{"compound": "SiCl4(ads) → SiCl3(ads) + Cl(ads) on the Mo(110) surface", "method": "harmonic transition-state theory on r²SCAN+rVV10//rev-vdW-DF2", "remark": "the same calculation in rev-vdW-DF2 missed its lab check on barriers; the saddle is mainly another motion than the bond's breaking; further bonds break past the saddle", "log10 of the forward rate constant in s⁻¹ (200 °C)": 11.9, "log10 of the forward rate constant in s⁻¹ (300 °C)": 12.0, "log10 of the forward rate constant in s⁻¹ (400 °C)": 12.0, "log10 of the backward rate constant in s⁻¹ (300 °C, per site at unit coverages)": -13.4, "log10 of the reaction probability per collision from the gas (300 °C)": 0.0}
{"compound": "reaction Ru(C2H5)Cp(CO)2* → Ru(C2H4)Cp(CO)2* + H* on Ru(0001) precovered with 7.5 NH per nm²", "system": "simulation cell of 1.59 nm² in the surface plane", "method": "harmonic transition-state theory on RPBE//rev-vdW-DF2", "remark": "may be too fast, as any rise to the separated fragments isn't counted; the reactant is unbound in this method, so this means little", "log10 of the forward rate constant in s⁻¹ (200 °C)": -0.6, "log10 of the forward rate constant in s⁻¹ (300 °C)": 1.5, "log10 of the forward rate constant in s⁻¹ (400 °C)": 3.1}
{"compound": "decomposition CH3N(C)CH2* → CH2N(C)CH2* + H* over Ni-terminated δ-Ni2Si(100), indexed with b < a < c", "method": "harmonic transition-state theory on rev-vdW-DF2", "remark": "this method missed its lab check on barriers", "log10 of the forward rate constant in s⁻¹ (200 °C)": 4.4, "log10 of the forward rate constant in s⁻¹ (300 °C)": 5.8, "log10 of the forward rate constant in s⁻¹ (400 °C)": 6.8, "log10 of the backward rate constant in s⁻¹ (300 °C, per site at unit coverages)": 8.6}
{"compound": "the reaction CH2CHC* + O* → CHCHC* + OH* on Rh(111)", "method": "harmonic transition-state theory on rev-vdW-DF2", "remark": "this method missed its lab check on barriers", "log10 of the forward rate constant in s⁻¹ (200 °C, per site at unit coverages)": 0.2, "log10 of the forward rate constant in s⁻¹ (300 °C, per site at unit coverages)": 2.5, "log10 of the forward rate constant in s⁻¹ (400 °C, per site at unit coverages)": 4.1, "log10 of the backward rate constant in s⁻¹ (300 °C, per site at unit coverages)": 4.6}
{"compound": "reaction Ir(MeCp)(cod)* → Ir(cyclo[CCH2CH2CHCHCH2CH2CH])(MeCp)* + H* on Ir(111)", "system": "cod: 1,5-cyclooctadiene", "method": "harmonic transition-state theory on optB88-vdW//rev-vdW-DF2", "remark": "the same calculation in rev-vdW-DF2 missed its lab check on barriers; no saddle was found on the path", "log10 of the forward rate constant in s⁻¹ (200 °C)": 7.5, "log10 of the forward rate constant in s⁻¹ (300 °C)": 8.3, "log10 of the forward rate constant in s⁻¹ (400 °C)": 8.9, "log10 of the backward rate constant in s⁻¹ (300 °C, per site at unit coverages)": -12.4, "log10 of the reaction probability per collision from the gas (300 °C)": 0.0}